MnIr2Al3 (space group P4/mmm) / AM05 / density of states within about 0.2 eV of the Fermi level: 0.453 states/eV per atom / spin polarisation near the Fermi level: -72.76 % / largest spin moment on one atom: 1.587 μB
TiAl3-type Pd3In (space group I4/mmm) / r²SCAN / density of states within about 0.2 eV of the Fermi level: 0.365 states/eV per atom / mean Fermi velocity: 7.199 10⁵ m/s
AuAs (space group I4/mmm), on the lattice of AuSb / vdW-DF3-opt2 / density of states within about 0.2 eV of the Fermi level: 0.526 states/eV per atom / mean Fermi velocity: 7.936 10⁵ m/s
HfV2B6 (space group P6/mmm) / OFR2 / density of states within about 0.2 eV of the Fermi level: 0.380 states/eV per atom
ZnAl<sub>3</sub>Ca (space group I4mm), lattice fixed to that of CaMg<sub>3</sub>Zn / r²SCAN / density of states within about 0.2 eV of the Fermi level: 0.273 states/eV per atom / Drude plasma energy (mean over directions): 4.674 eV / Drude plasma energy (in the basal plane): 5.432 eV / Drude plasma energy (along c): 2.553 eV / resistivity times mean free path, ρλ (mean over directions): 21.69 10⁻¹⁶ Ω m² / resistivity times mean free path, ρλ (in the basal plane): 16.75 10⁻¹⁶ Ω m²
AlCo<sub>2</sub>La (space group R-3m) / AM05+SOC / density of states within about 0.2 eV of the Fermi level: 1.347 states/eV per atom / largest spin moment on one atom: 0.847 μB / largest orbital moment on one atom, in size: 0.044 μB
Pt<sub>2</sub>Ta (space group Cmcm), uniaxial strain ∥ [100]: +1.5%, transverse dimensions constant / GGA-PBEsol / density of states within about 0.2 eV of the Fermi level: 0.445 states/eV per atom / energy relative to the unstrained cell: 5.219 meV/atom / uniaxial stress, positive in tension: 6.813 GPa
TiZrHfTe<sub>6</sub> (space group P312) / r²SCAN / density of states within about 0.2 eV of the Fermi level: 0.312 states/eV per atom